First-principles data

W(110) (clean surface), H2O adsorbed on a full inhibitor layer of butylamine (bound by BuNH2 → C4H10N* + ½ H2; 6.1 per nm²), 1.48 nm² cell by transition-state theory on optB88-vdW//r2SCAN+rVV10 (remark: r2SCAN+rVV10 missed its lab check on layers' densities and losses) → Arrhenius activation energy for molecular desorption (250 °C) 0.02 eV, log10 of the rate constant for non-dissociative desorption in s⁻¹ at 150 °C 12.4, log10 of the rate constant for non-dissociative desorption in s⁻¹ at 250 °C 12.5, log10 of the rate constant for non-dissociative desorption in s⁻¹ at 350 °C 12.5, log10 of the rate constant for non-dissociative desorption in s⁻¹ at 450 °C 12.5
bare TiN(100), MoCl5 adsorbed on a full inhibitor layer of phenylphosphonic acid (bound by PhPO3H2 → PC6H6O3* + ½ H2; 4.5 per nm²), less one molecule per cell,, 1.78 nm² cell by transition-state theory on r2SCAN+rVV10 (remark: not checked against measurements; each molecule is taken to wait as the bound ion; the adsorbed precursor is ionized, so this holds only at about one per cell; with estimated vibrations) → Arrhenius activation energy for molecular desorption (400 °C) 2.02 eV, log10(A_des / s⁻¹) for molecular desorption at 400 °C 16.8, log10 of the rate constant for non-dissociative desorption in s⁻¹ at 250 °C -2.6, log10 of the rate constant for non-dissociative desorption in s⁻¹ at 400 °C 1.7, log10 of the rate constant for non-dissociative desorption in s⁻¹ at 550 °C 4.5
α-cristobalite SiO2(101) with 4.9 single silanols per nm², tetrakis(ethylmethylamido)hafnium adsorbed, 1.63 nm² cell by transition-state theory on ωB97M-V//r2SCAN+rVV10 (remark: not checked against measurements) → Arrhenius activation energy for molecular desorption (250 °C) 1.02 eV, log10 of the rate constant for non-dissociative desorption in s⁻¹ at 150 °C 7.9, log10 of the rate constant for non-dissociative desorption in s⁻¹ at 250 °C 10.3, log10 of the rate constant for non-dissociative desorption in s⁻¹ at 350 °C 11.8, log10 of the rate constant for non-dissociative desorption in s⁻¹ at 450 °C 12.9
amorphous HfO2 film surface with an areal OH density of 6.7/nm², tris(methylcyclopentadienyl)yttrium adsorbed on a full inhibitor layer of aniline (bound by aniline + OH* → C6H6N* + H2O; 4.2 per nm²), less one molecule per cell,, 1.19 nm² cell by transition-state theory on r2SCAN+rVV10 (remark: not checked against measurements; one patch of a glass that a learned potential made; with estimated vibrations) → Arrhenius activation energy for molecular desorption (250 °C) 0.87 eV, log10(A_des / s⁻¹) for molecular desorption at 250 °C 18.2, log10 of the rate constant for non-dissociative desorption in s⁻¹ at 150 °C 7.8, log10 of the rate constant for non-dissociative desorption in s⁻¹ at 250 °C 9.8, log10 of the rate constant for non-dissociative desorption in s⁻¹ at 350 °C 11.1
Ru(0001) (clean surface), tris(acetylacetonato)ruthenium adsorbed on a full inhibitor layer of (dimethylamino)trimethylsilane (bound by SiMe3(NMe2) → SiC5H14N* + ½ H2; 1.9 per nm²), less one molecule per cell,, 1.57 nm² cell by transition-state theory on optB88-vdW//r2SCAN+rVV10 (remark: not checked against measurements; with estimated vibrations) → Arrhenius activation energy for molecular desorption (250 °C) 1.30 eV, log10 of the rate constant for non-dissociative desorption in s⁻¹ at 150 °C 8.6, log10 of the rate constant for non-dissociative desorption in s⁻¹ at 250 °C 11.6